Calculated properties

Within PET-MAD-S 1.6 (machine-learned potential), the AlZn₅Cu₆ (010) surface (Cmmm) (18.9 Å thick film) is found to have a surface formation energy of 1.35 J/m2.
the ordered Zr₀.₂₅Ti₀.₇₅N (100) surface (I4/mmm) (6.5 Å thick film) was studied in HSE06 hybrid DFT (remark: doubtful: it includes the strain energy of another functional's geometry), where its surface formation energy equals 1.32 J/m2.
Within PET-OMat-S (machine-learned potential), the CsCl-type AgSc (110) surface (12.0 Å thick film) is found to have a surface formation energy of 1.03 J/m2.
Within r2SCAN meta-GGA, the Hf₂ScSi₂ (100) surface (P4/mbm) (7.0 Å thick film) is found to have a surface formation energy of 2.15 J/m2.
the NbTiZr₂N₄ (110) surface (P4mm) (8.9 Å thick film) was studied in HSE06 hybrid DFT (remark: doubtful: it includes the strain energy of another functional's geometry), where its surface formation energy equals 1.30 J/m2.
Within HSE06 hybrid DFT, the Ir₂TaTi (110) surface (P4/mmm) (8.2 Å thick film) (remark: doubtful: it includes the strain energy of another functional's geometry) is found to have a surface formation energy of 2.92 J/m2.
The (311) surface of RuRh3 (Pm-3m) (9.1 Å film) was studied in MACE-MPA-0 (machine-learned potential), where its surface formation energy equals 2.51 J/m2.
Within PET-OMat-S (machine-learned potential), the (010) surface of Sr2Ir2CuSi3 (Amm2) (4.2 Å film) is found to have a surface formation energy of 1.11 J/m2.